Calculations on the etch step (*O)2SiF2 + HCl(g) → (*O)SiClF2 + *OH (HCl breaking the Si-O back bond; once the site has reacted with 1 HF) on α-cristobalite SiO2(101) with 4.9 F per nm² (1.63 nm² cell) with r2SCAN+rVV10 yield a highest occupied level of the slab (before the step, relative to vacuum) of -9.26 eV, a lowest unoccupied level of the slab (before the step, relative to vacuum) of -2.27 eV and a change in the cell's outward dipole (at the transition state, from the surface before the step) of -0.31 e Å. With HSE06 on r2SCAN geometries, we obtain for an O atom (bonded to 3 In and 1 Zn; 3.00 Å from the defect) at an O vacancy (charge 0; the missing O was bonded to 1 In, 1 Ga and 1 Zn; nearest metals In at 1.4 Å, Ga at 1.4 Å, Zn at 2.6 Å, Zn at 3.4 Å and Zn at 3.5 Å) in amorphous InGaZnO4 of low density (5.24 g/cm³) (remark: such values missed their lab check; a learned potential made the glass) a quadrupole coupling C_Q of ¹⁷O of 3.12 MHz. Calculations on Te on O's site in monoclinic HfO2 (P21/c) (on the O site with 3 Hf neighbours at a mean 2.08 Å, net spin 1 μB at charge +1 and 0 μB at charge 0) with DD-r2SCAN (remark: it has rearranged away from the named sites; one charge is never the lowest (negative U)) yield a transition level above valence band (+1/0) of 3.09 eV and a transition level below conduction band (+1/0) of 3.49 eV. Calculations on the reaction Ru(PhEt)(Et-chd) → Ru(PhEt)* + Et-chd* (Ru(PhEt)(Et-chd) = (1-ethyl-1,4-cyclohexadiene)(ethylbenzene)ruthenium) at a full inhibitor layer of 3-hexyne (bound by hexyne → C6H9* + ½ H2; 3.2 per nm²), less one molecule per cell, on pristine Ru(0001) (surface cell area 1.57 nm², p = 10 Pa) with transition-state theory on optB88-vdW//r2SCAN+rVV10 (remark: not checked against measurements; from a constrained structure, not a true saddle; with estimated vibrations) yield a Arrhenius activation energy of the reaction from the adsorbed state (250 °C) of 4.76 eV, a log10 of the rate constant of the reaction from the adsorbed state in s⁻¹ (250 °C) of -30.9 and a log10 of the reaction probability per collision (250 °C) of -42.8.